| Formula | Case | Theory | Remark | κ_lat at room temperature with the defect modeled as a pure force-constant perturbation [W/mK] |
|---|---|---|---|---|
| 4H-SiC | germanium atom occupying a carbon lattice site, 4H polytype, hexagonal carbon site, q = +2, 2 unpaired spins, without phonon-carrier scattering, defect density 1e20 cm⁻³, orientation-averaged | r2SCAN + T-matrix and Boltzmann transport | this method missed its lab check on dopants that give free carriers; the defect's scattering is probably a little low; leaves out scattering by the defect's spin or reorientation; rough, as its electronic state depends on the k-points; the force constants are rough; sensitive to a small gap between the defect's levels | 160 |